Relaxed structures from a DFT study of a C dangling bond (backed by three Si) near the interface of SiO2 on 4H-SiC(1-100)

They can include metastable forms and reference structures, such as a clean host or a free molecule. Learned potentials proposed many of the starting structures, and made any amorphous part.

A reaction's end (C80H5O69Si112, net moment 1 μB), relaxed in r2SCAN:
266
Lattice="12.3112 0 0 0 10.0772 0 -0.1149 0.7693 25.09" pbc="T T T"
Si 7.617 5.167 0.188
Si 4.522 5.274 0.172
C 7.753 7.071 0.206
C 1.482 7.18 0.237
C 4.599 7.19 0.154
Si 1.472 5.289 0.312
Si 10.742 5.144 0.35
C 10.735 7.036 0.373
Si 6.091 2.694 1.139
Si 3.021 2.774 1.116
C 9.146 4.542 1.13
C 6.069 4.577 1.055
Si 3.05 7.743 1.126
Si 6.155 7.772 1.056
Si 9.178 2.697 1.228
Si 12.286 2.653 1.159
C 12.293 4.537 1.176
C 3.028 4.671 1.184
Si 9.206 7.759 1.2
Si 12.275 7.76 1.184
C 12.224 9.638 1.192
C 6.165 9.655 1.162
C 9.185 9.654 1.18
C 3.04 9.571 1.346
Si 1.481 0.2 2.038
Si 4.598 0.209 2.021
C 1.52 2.088 2.03
C 4.546 2.102 2.004
Si 7.66 0.191 2.093
Si 10.715 0.187 2.097
C 7.627 2.087 2.072
C 10.736 2.082 2.075
Si 3.038 5.24 2.95
Si 6.102 5.217 2.877
Si 9.173 5.213 2.918
Si 12.275 5.201 2.95
C 3.046 7.126 2.928
C 6.14 7.117 2.856
C 12.278 7.102 2.944
C 9.199 7.109 2.951
Si 1.504 2.704 3.818
Si 4.563 2.707 3.801
Si 7.644 2.706 3.832
Si 10.733 2.704 3.837
C 1.501 4.592 3.844
C 4.579 4.597 3.808
C 7.636 4.594 3.804
C 10.719 4.591 3.819
Si 1.504 7.746 3.827
Si 7.656 7.736 3.814
Si 10.739 7.732 3.839
Si 4.595 7.751 3.786
C 1.487 9.634 3.831
C 4.592 9.64 3.815
C 7.661 9.624 3.85
C 10.727 9.621 3.856
Si 3.039 0.183 4.701
Si 6.12 0.187 4.715
Si 9.195 0.182 4.738
Si 12.267 0.185 4.729
C 3.035 2.079 4.702
C 6.105 2.08 4.695
C 9.191 2.08 4.721
C 12.272 2.081 4.714
Si 1.495 5.224 5.619
Si 4.578 5.225 5.586
Si 7.649 5.226 5.589
Si 10.726 5.225 5.6
C 1.5 7.12 5.611
C 4.588 7.123 5.575
C 7.657 7.118 5.593
C 10.736 7.116 5.613
Si 3.031 2.704 6.475
Si 6.113 2.704 6.465
Si 9.197 2.705 6.497
Si 12.265 2.706 6.489
C 3.041 4.595 6.498
C 6.11 4.591 6.469
C 9.193 4.595 6.486
C 12.257 4.596 6.502
Si 3.048 7.741 6.485
Si 6.123 7.744 6.478
Si 9.196 7.743 6.495
Si 12.269 7.741 6.507
C 3.036 9.63 6.483
C 6.121 9.631 6.487
C 9.201 9.631 6.508
C 12.268 9.629 6.504
C 4.577 2.077 7.333
C 1.485 2.079 7.363
C 7.652 2.079 7.36
C 10.738 2.087 7.402
Si 1.495 10.261 7.38
Si 4.578 10.259 7.36
Si 7.66 10.263 7.379
Si 10.738 10.266 7.403
Si 6.11 5.223 8.239
C 6.132 7.116 8.249
Si 3.042 5.221 8.286
Si 9.196 5.227 8.268
Si 12.249 5.225 8.287
C 3.049 7.116 8.274
C 9.198 7.121 8.273
C 12.261 7.118 8.293
Si 1.475 2.697 9.134
Si 4.581 2.703 9.087
Si 7.651 2.706 9.13
C 7.643 4.594 9.104
Si 4.609 7.731 9.148
C 4.584 9.615 9.128
Si 10.739 2.713 9.193
C 1.477 4.587 9.156
C 4.596 4.592 9.173
C 10.715 4.604 9.217
Si 1.501 7.742 9.16
Si 7.663 7.747 9.158
Si 10.718 7.747 9.191
C 1.489 9.629 9.161
C 7.668 9.632 9.152
C 10.743 9.637 9.183
C 3.04 2.046 9.921
C 6.097 2.069 9.967
C 9.184 2.079 10.03
Si 3.048 10.226 10.016
Si 6.116 10.262 10.003
C -0.028 2.097 10.116
Si -0.036 10.27 10.092
Si 9.204 10.272 10.055
Si 1.471 5.234 10.925
Si 7.634 5.233 10.853
C 1.506 7.125 10.939
C 4.651 7.112 10.936
C 7.668 7.132 10.944
Si 4.635 5.218 10.988
Si 10.706 5.256 11.026
C 10.699 7.149 11.001
Si 3.023 2.698 11.62
Si 6.054 2.675 11.721
Si 9.197 2.684 11.803
C 3.021 4.586 11.753
C 9.108 4.561 11.783
Si 3.097 7.696 11.783
Si -0.043 7.763 11.818
Si 6.16 7.799 11.839
C 3.061 9.567 11.801
C 6.125 9.673 11.771
C 9.207 9.692 11.846
Si -0.028 2.753 11.936
C 6.194 4.548 11.865
C 12.253 4.648 11.935
Si 9.162 7.815 11.884
C -0.033 9.625 11.889
C 4.502 2.087 12.599
C 7.59 2.114 12.64
C 1.598 2.047 12.657
C 10.721 2.086 12.725
Si 1.554 10.219 12.696
Si 4.578 10.274 12.661
Si 7.635 10.326 12.683
Si 10.748 10.29 12.8
O 8.684 4.942 13.156
O 3.268 6.924 13.239
O 12.227 7.104 13.321
Si 7.141 4.447 13.531
Si 2.976 5.332 13.461
O 6.368 7.49 13.468
O 8.96 7.559 13.518
Si 0.066 5.505 13.623
H 10.652 2.477 13.75
O 7.294 2.833 13.894
O 2.109 2.519 13.958
Si 3.753 2.771 14.133
H 4.612 9.816 14.066
O 1.548 5.244 14.204
O 1.706 9.711 14.226
O 7.595 9.716 14.199
O 3.992 4.399 14.333
Si 7.64 8.086 14.346
O 10.806 9.824 14.372
O 11.362 5.087 14.805
O 6.636 5.121 14.875
O 4.189 2.072 15.497
Si 1.742 8.994 15.671
O 2.775 7.736 15.75
O 7.632 7.806 15.939
Si 11.169 9.406 15.901
O 0.217 8.514 15.969
Si 11.313 4.683 16.372
Si 6.093 5.161 16.394
O 10.999 3.095 16.459
O 5.06 6.41 16.46
O 9.936 8.669 16.608
O 11.498 0.613 16.808
Si 3.971 7.526 16.839
O 2.261 10.098 16.754
Si 4.18 2.838 16.925
O 5.47 3.783 16.968
O 2.937 3.861 17.088
O 0.43 4.932 17.136
O 10.103 5.457 17.092
O 4.606 9.028 17.1
Si 8.487 8.349 17.248
O 7.401 5.27 17.288
Si 11.68 2.034 17.475
O 0.919 2.425 17.714
Si 3.567 10.149 17.727
Si 1.515 3.93 17.834
O 4.151 1.573 17.944
Si 8.783 5.535 18.027
O 7.757 9.639 17.963
O 3.241 7.1 18.227
O 8.659 7.145 18.357
O 11.016 2.148 18.937
O 8.886 4.367 19.165
O 3.162 9.592 19.196
O 1.793 4.34 19.371
Si 8.006 10.206 19.499
Si 3.318 8.014 19.567
O 9.58 9.793 19.616
O 7.88 1.789 19.782
O 4.801 7.782 20.155
Si 8.548 3.248 20.326
O 11.68 8.158 20.348
Si 11.268 2.162 20.539
O 2.071 7.601 20.48
O 7.004 9.318 20.473
H 4.734 1.888 20.655
Si 10.66 9.376 20.742
Si 1.192 4.342 20.871
O 0.189 3.082 21.018
O 11.526 10.719 21.047
O 9.892 2.787 21.113
O 0.37 5.736 21.065
Si 0.594 7.343 21.076
Si 6.097 8.075 21.073
O 6.918 6.679 21.243
H 4.714 1.81 21.393
O 7.767 4.18 21.442
O 2.427 4.15 21.937
O 9.66 8.982 21.942
Si 7.786 5.649 22.163
O 9.227 6.429 22.349
O 5.484 8.357 22.537
O 0.601 7.902 22.58
Si 9.362 7.896 23.067
O 2.924 8.958 23.109
Si 2.733 4.505 23.486
Si 1.396 8.797 23.646
Si 4.457 8.937 23.619
O 7.299 5.471 23.714
O 0.759 10.308 23.686
O 4.085 5.417 23.751
O 4.942 10.502 23.755
O 7.633 0.899 23.86
O 10.483 0.872 23.89
O 1.447 5.419 23.903
O 7.987 8.245 23.905
H 10.684 5.494 24.031
O 10.639 8.129 24.046
Si 11.974 1.04 24.563
Si 6.158 1.12 24.559
Si 9.058 1.206 24.6
O 2.849 3.258 24.561
O 5.954 2.731 24.749
O -0.107 2.66 24.767
O 9.068 2.828 24.816

A reaction's end (C80H5O69Si112, net moment 1 μB), relaxed in r2SCAN:
266
Lattice="12.3112 0 0 0 10.0772 0 -0.1149 0.7693 25.09" pbc="T T T"
Si 7.619 5.168 0.192
Si 4.524 5.28 0.178
C 7.756 7.073 0.209
C 1.485 7.184 0.243
C 4.601 7.193 0.16
H 3.031 10.032 0.179
Si 1.475 5.294 0.319
Si 10.745 5.145 0.355
C 10.737 7.037 0.377
Si 6.091 2.694 1.143
Si 3.023 2.784 1.127
C 9.148 4.543 1.134
C 6.071 4.578 1.058
Si 3.051 7.765 1.135
Si 6.158 7.774 1.059
Si 9.18 2.699 1.231
Si 12.29 2.653 1.164
C 12.296 4.538 1.18
C 3.03 4.678 1.189
Si 9.209 7.761 1.203
Si 12.276 7.762 1.189
C 3.038 9.633 1.203
C 12.229 9.641 1.198
C 6.162 9.658 1.165
C 9.188 9.656 1.184
Si 1.494 0.197 2.047
Si 4.588 0.206 2.027
C 1.524 2.09 2.037
C 4.546 2.104 2.01
Si 7.66 0.192 2.095
Si 10.718 0.188 2.101
C 7.628 2.088 2.074
C 10.738 2.083 2.078
Si 6.105 5.219 2.881
Si 9.175 5.214 2.921
C 3.048 7.141 2.924
C 6.143 7.119 2.859
C 12.28 7.104 2.949
Si 12.277 5.203 2.954
Si 3.04 5.253 2.953
C 9.202 7.111 2.954
Si 1.507 2.709 3.822
Si 4.565 2.712 3.804
Si 7.645 2.708 3.835
Si 10.736 2.706 3.841
C 1.505 4.598 3.848
C 4.58 4.603 3.811
C 7.639 4.596 3.807
C 10.722 4.593 3.823
Si 1.507 7.75 3.83
Si 7.658 7.738 3.817
Si 10.742 7.734 3.842
Si 4.597 7.755 3.789
C 1.494 9.638 3.827
C 4.589 9.643 3.81
C 7.662 9.626 3.852
C 10.73 9.623 3.859
Si 3.041 0.186 4.705
Si 6.118 0.189 4.714
Si 9.197 0.184 4.74
Si 12.274 0.187 4.728
C 3.038 2.083 4.706
C 6.106 2.083 4.698
C 9.194 2.082 4.724
C 12.275 2.084 4.717
Si 1.498 5.228 5.622
Si 4.581 5.229 5.59
Si 7.651 5.228 5.592
Si 10.729 5.227 5.603
C 1.504 7.123 5.614
C 4.59 7.126 5.578
C 7.66 7.12 5.595
C 10.738 7.118 5.616
Si 3.034 2.707 6.479
Si 6.115 2.706 6.467
Si 9.2 2.707 6.499
Si 12.267 2.709 6.492
C 3.044 4.598 6.502
C 6.112 4.594 6.472
C 9.195 4.597 6.489
C 12.26 4.598 6.505
Si 3.05 7.744 6.489
Si 6.125 7.747 6.48
Si 9.199 7.745 6.497
Si 12.272 7.744 6.509
C 3.038 9.633 6.486
C 6.122 9.634 6.487
C 9.204 9.633 6.511
C 12.272 9.632 6.504
C 4.579 2.079 7.336
C 1.488 2.082 7.367
C 7.654 2.082 7.362
C 10.741 2.09 7.405
Si 1.497 10.264 7.383
Si 4.58 10.261 7.363
Si 7.662 10.265 7.38
Si 10.741 10.268 7.404
Si 6.113 5.226 8.242
Si 3.044 5.224 8.29
Si 9.198 5.23 8.271
Si 12.252 5.227 8.29
C 3.052 7.119 8.277
C 6.134 7.118 8.251
C 9.201 7.123 8.276
C 12.264 7.12 8.296
Si 1.477 2.699 9.138
Si 4.583 2.706 9.09
Si 7.653 2.708 9.132
C 7.646 4.596 9.107
C 4.586 9.617 9.131
Si 10.741 2.715 9.196
C 1.48 4.59 9.159
C 4.598 4.595 9.176
C 10.718 4.606 9.22
Si 1.504 7.744 9.163
Si 4.612 7.733 9.151
Si 7.665 7.749 9.161
Si 10.721 7.75 9.193
C 1.492 9.631 9.164
C 7.67 9.635 9.154
C 10.746 9.639 9.185
C 3.042 2.049 9.924
C 6.099 2.071 9.97
C 9.186 2.081 10.032
Si 3.05 10.228 10.019
Si 6.119 10.264 10.005
C -0.025 2.099 10.119
Si -0.033 10.272 10.094
Si 9.206 10.274 10.057
Si 1.474 5.236 10.928
Si 7.637 5.236 10.855
C 1.508 7.127 10.942
C 4.654 7.114 10.939
C 7.67 7.134 10.947
Si 4.638 5.22 10.991
Si 10.708 5.259 11.029
C 10.702 7.152 11.004
Si 3.026 2.7 11.623
Si 6.057 2.676 11.724
Si 9.199 2.686 11.806
C 3.024 4.588 11.756
C 9.111 4.562 11.786
Si 3.1 7.698 11.786
Si -0.04 7.765 11.821
Si 6.163 7.801 11.842
C 3.064 9.569 11.804
C 6.128 9.675 11.773
C 9.21 9.694 11.849
Si -0.026 2.755 11.939
C 6.197 4.55 11.868
C -0.056 4.65 11.939
Si 9.165 7.817 11.887
C -0.03 9.627 11.892
C 4.505 2.089 12.602
C 7.593 2.116 12.643
C 1.601 2.049 12.66
C 10.724 2.088 12.728
Si 1.557 10.221 12.699
Si 4.581 10.276 12.664
Si 7.638 10.328 12.686
Si 10.751 10.292 12.803
O 8.688 4.944 13.158
O 3.271 6.926 13.242
O 12.229 7.106 13.325
Si 7.144 4.448 13.534
Si 2.979 5.334 13.464
O 6.371 7.492 13.471
O 8.963 7.561 13.52
Si 0.069 5.507 13.627
H 10.655 2.479 13.754
O 7.298 2.835 13.897
O 2.112 2.52 13.962
Si 3.756 2.773 14.137
H 4.615 9.818 14.069
O 1.551 5.246 14.207
O 1.71 9.713 14.23
O 7.598 9.718 14.201
O 3.995 4.401 14.337
Si 7.643 8.087 14.348
O 10.809 9.825 14.376
O 11.367 5.089 14.811
O 6.639 5.123 14.877
O 4.192 2.073 15.5
Si 1.746 8.995 15.674
O 2.779 7.737 15.751
O 7.635 7.807 15.942
Si 11.173 9.407 15.904
O 0.221 8.515 15.972
Si 11.32 4.683 16.376
Si 6.098 5.16 16.396
O 11.005 3.095 16.463
O 5.064 6.409 16.464
O 9.94 8.669 16.611
O 11.501 0.613 16.813
Si 3.975 7.525 16.839
O 2.266 10.097 16.758
Si 4.186 2.837 16.929
O 5.476 3.782 16.971
O 2.944 3.86 17.095
O 0.437 4.931 17.14
O 10.11 5.455 17.1
O 4.611 9.025 17.101
O 7.407 5.269 17.288
Si 8.49 8.348 17.251
Si 11.685 2.034 17.479
O 0.926 2.423 17.717
Si 3.574 10.148 17.729
Si 1.521 3.928 17.839
O 4.157 1.571 17.947
Si 8.787 5.534 18.03
O 7.761 9.638 17.967
O 3.242 7.098 18.227
O 8.663 7.145 18.36
O 11.023 2.149 18.941
O 8.888 4.366 19.17
O 3.171 9.589 19.198
O 1.798 4.336 19.376
Si 8.008 10.205 19.503
Si 3.324 8.01 19.567
O 9.584 9.795 19.62
O 7.88 1.787 19.788
O 4.808 7.774 20.152
Si 8.551 3.246 20.33
O 11.685 8.159 20.348
Si 11.273 2.162 20.543
O 2.078 7.601 20.484
O 7.006 9.316 20.477
Si 10.665 9.376 20.744
Si 1.196 4.342 20.876
O 0.191 3.084 21.026
O 11.532 10.718 21.05
O 9.895 2.784 21.116
O 0.375 5.737 21.066
Si 0.599 7.343 21.076
Si 6.103 8.067 21.071
O 6.927 6.674 21.24
H 2.603 1.268 21.362
O 7.772 4.176 21.448
O 2.431 4.154 21.943
O 9.666 8.979 21.945
Si 7.792 5.647 22.166
O 9.232 6.427 22.354
O 5.484 8.339 22.535
O 0.603 7.9 22.581
Si 9.367 7.895 23.071
O 2.927 8.958 23.119
Si 2.736 4.51 23.493
Si 4.466 8.927 23.619
O 7.301 5.472 23.717
Si 1.396 8.791 23.65
O 0.763 10.307 23.691
O 4.955 10.494 23.744
O 4.087 5.421 23.757
O 7.637 0.901 23.863
O 10.487 0.872 23.894
O 1.45 5.423 23.909
O 7.99 8.245 23.907
H 10.688 5.496 24.035
O 10.643 8.13 24.05
Si 11.976 1.04 24.57
Si 6.162 1.118 24.559
Si 9.062 1.207 24.605
O 2.851 3.263 24.569
O -0.1 2.659 24.772
O 5.951 2.728 24.752
O 9.072 2.83 24.819

A reaction's end (C80H5O69Si112, net moment 1 μB), relaxed in HSE06:
266
Lattice="12.3112 0 0 0 10.0772 0 -0.1149 0.7693 25.09" pbc="T T T"
Si 7.631 5.168 0.198
Si 4.534 5.277 0.183
C 7.772 7.073 0.21
C 4.617 7.191 0.164
Si 1.485 5.291 0.327
C 1.497 7.182 0.251
Si 10.754 5.146 0.368
C 10.749 7.037 0.379
Si 3.034 2.778 1.124
C 9.158 4.542 1.143
C 6.082 4.578 1.062
Si 3.066 7.74 1.137
Si 6.174 7.77 1.066
Si 6.106 2.694 1.151
Si 9.192 2.697 1.242
Si 12.3 2.65 1.171
C -0.005 4.536 1.188
C 3.042 4.674 1.194
Si 9.222 7.757 1.212
Si 12.288 7.759 1.195
C 12.239 9.638 1.207
C 6.18 9.654 1.175
C 9.2 9.653 1.197
C 3.055 9.568 1.36
Si 4.615 0.209 2.032
C 1.536 2.087 2.037
C 4.559 2.102 2.01
Si 1.495 0.199 2.05
Si 7.675 0.19 2.104
Si 10.729 0.186 2.109
C 7.64 2.086 2.08
C 10.75 2.08 2.084
Si 6.116 5.216 2.882
Si 9.186 5.212 2.925
C 3.061 7.125 2.936
C 6.156 7.116 2.862
Si 3.051 5.241 2.959
Si 12.289 5.2 2.958
C 9.214 7.107 2.96
C 12.292 7.1 2.952
Si 1.519 2.703 3.821
Si 4.577 2.707 3.803
Si 7.658 2.706 3.837
Si 10.747 2.703 3.843
C 1.516 4.592 3.849
C 4.593 4.596 3.812
C 7.649 4.594 3.809
C 10.733 4.591 3.823
Si 1.519 7.745 3.832
Si 7.67 7.735 3.82
Si 10.754 7.731 3.845
Si 4.611 7.75 3.79
C 1.502 9.634 3.837
C 4.607 9.64 3.82
C 7.676 9.623 3.857
C 10.741 9.62 3.863
Si 3.054 0.183 4.703
Si 6.134 0.187 4.718
Si 9.21 0.181 4.741
Si 12.282 0.184 4.732
C 3.05 2.078 4.702
C 6.118 2.079 4.695
C 9.206 2.079 4.722
C 12.287 2.08 4.714
Si 1.509 5.225 5.621
Si 4.592 5.226 5.587
Si 7.662 5.226 5.59
Si 10.74 5.224 5.601
C 1.515 7.119 5.613
C 4.603 7.122 5.577
C 7.671 7.117 5.595
C 10.75 7.115 5.615
Si 3.045 2.704 6.472
Si 6.127 2.703 6.461
Si 9.212 2.705 6.494
Si 12.279 2.706 6.485
C 3.056 4.594 6.496
C 6.123 4.591 6.466
C 9.207 4.594 6.484
C 12.271 4.595 6.5
Si -0.028 7.741 6.506
Si 3.062 7.74 6.484
Si 6.137 7.744 6.476
Si 9.211 7.743 6.493
C -0.029 9.629 6.503
C 3.05 9.629 6.481
C 6.136 9.631 6.486
C 9.217 9.631 6.508
C 4.591 2.076 7.325
C 1.499 2.078 7.356
C 7.667 2.079 7.352
C 10.753 2.087 7.396
Si 1.509 10.261 7.376
Si 4.592 10.259 7.355
Si 7.675 10.263 7.373
Si 10.754 10.266 7.399
Si 6.124 5.224 8.233
C 6.146 7.115 8.244
Si 3.055 5.222 8.281
Si 9.211 5.228 8.262
Si 12.262 5.225 8.282
C -0.037 7.117 8.289
C 3.064 7.116 8.27
C 9.213 7.12 8.268
Si 1.488 2.696 9.123
Si 4.595 2.704 9.076
Si 7.665 2.707 9.118
C 1.49 4.587 9.147
C 7.658 4.595 9.093
Si 4.624 7.731 9.141
Si 7.677 7.748 9.15
C 4.598 9.615 9.119
C 7.684 9.633 9.143
Si 10.754 2.713 9.183
C 4.61 4.593 9.164
C 10.728 4.604 9.21
Si 1.515 7.742 9.152
Si 10.732 7.747 9.184
C 1.503 9.628 9.154
C 10.759 9.637 9.175
C 3.054 2.045 9.905
C 6.111 2.069 9.951
C 9.197 2.079 10.015
Si 3.062 10.225 10.004
Si 6.131 10.264 9.988
Si 9.219 10.274 10.043
C -0.013 2.096 10.103
Si -0.021 10.269 10.083
Si 7.649 5.234 10.838
Si 1.481 5.234 10.913
C 1.519 7.124 10.928
C 4.668 7.112 10.925
C 7.682 7.133 10.932
Si 4.649 5.219 10.974
Si 10.716 5.256 11.015
C 10.71 7.15 10.99
Si 3.036 2.698 11.6
Si 6.069 2.676 11.701
C 3.034 4.586 11.733
Si 9.21 2.686 11.785
C 6.208 4.548 11.845
C 9.119 4.564 11.777
Si 3.111 7.695 11.767
Si -0.03 7.76 11.805
Si 6.177 7.806 11.825
C 3.076 9.567 11.786
C 6.14 9.679 11.752
C 9.223 9.697 11.832
Si -0.012 2.751 11.917
C -0.046 4.647 11.922
Si 9.174 7.821 11.868
C -0.017 9.625 11.88
C 1.616 2.05 12.644
C 4.516 2.092 12.578
C 7.604 2.123 12.625
Si 4.593 10.28 12.64
C 10.736 2.087 12.705
Si 1.572 10.221 12.682
Si 7.65 10.334 12.66
Si 10.764 10.293 12.786
O 8.694 4.943 13.129
O 3.281 6.922 13.219
O 12.234 7.099 13.303
Si 2.985 5.333 13.436
Si 7.154 4.446 13.506
O 6.386 7.508 13.453
O 8.97 7.57 13.498
Si 0.079 5.505 13.609
H 10.669 2.478 13.729
O 2.122 2.526 13.924
O 7.315 2.835 13.862
H 4.633 9.83 14.045
Si 3.761 2.78 14.11
O 1.562 5.247 14.179
O 1.735 9.715 14.212
O 7.609 9.731 14.175
O 3.997 4.403 14.309
Si 7.657 8.105 14.326
O 10.824 9.837 14.361
O 6.631 5.119 14.841
O 11.391 5.09 14.806
O 4.194 2.089 15.477
O 2.794 7.744 15.745
Si 1.767 9.005 15.659
O 7.657 7.835 15.919
Si 11.189 9.423 15.889
O 0.24 8.538 15.955
Si 11.344 4.686 16.371
Si 6.11 5.165 16.366
O 11.026 3.102 16.456
O 5.079 6.414 16.452
O 9.96 8.687 16.602
O 2.294 10.104 16.739
O 11.516 0.627 16.795
Si 3.992 7.531 16.829
Si 4.203 2.843 16.909
O 5.489 3.791 16.948
O 2.96 3.855 17.104
O 0.458 4.93 17.136
O 10.136 5.452 17.099
O 4.632 9.028 17.081
O 7.434 5.271 17.232
Si 8.509 8.361 17.233
Si 11.701 2.041 17.472
O 0.938 2.428 17.715
Si 3.601 10.152 17.706
Si 1.537 3.928 17.842
O 4.195 1.571 17.916
Si 8.798 5.536 18.002
O 7.784 9.643 17.966
O 3.269 7.113 18.221
O 8.672 7.144 18.326
O 11.039 2.148 18.932
O 8.867 4.373 19.146
O 3.2 9.606 19.178
O 1.807 4.337 19.378
Si 8.014 10.212 19.503
Si 3.339 8.031 19.556
O 9.582 9.799 19.642
O 7.884 1.796 19.782
O 4.811 7.787 20.162
Si 8.546 3.262 20.314
O 11.698 8.185 20.368
Si 11.274 2.181 20.533
O 2.082 7.639 20.461
O 7.006 9.325 20.47
H 4.72 1.998 20.636
Si 10.669 9.393 20.762
Si 1.205 4.355 20.876
O 0.188 3.108 21.017
O 11.523 0.666 21.058
O 9.897 2.813 21.089
O 0.403 5.76 21.057
Si 0.618 7.367 21.077
Si 6.103 8.086 21.079
O 6.925 6.694 21.261
H 4.679 1.968 21.379
O 7.776 4.198 21.433
O 2.429 4.159 21.952
O 9.681 8.983 21.965
Si 7.793 5.658 22.17
O 9.233 6.435 22.36
O 5.488 8.375 22.538
O 0.638 7.908 22.585
Si 9.375 7.895 23.083
O 2.94 8.981 23.137
Si 2.741 4.513 23.5
Si 4.474 8.948 23.633
O 7.316 5.474 23.723
Si 1.413 8.803 23.662
O 0.765 10.307 23.704
O 4.091 5.422 23.765
O 4.966 10.508 23.77
O 7.651 0.902 23.883
O 10.496 0.872 23.916
O 1.458 5.423 23.921
O 8.005 8.241 23.929
H 10.69 5.5 24.047
O 10.649 8.114 24.066
Si 11.986 1.04 24.582
Si 6.178 1.123 24.576
Si 9.074 1.208 24.623
O 2.861 3.267 24.571
O -0.093 2.656 24.784
O 5.971 2.73 24.765
O 9.085 2.828 24.833
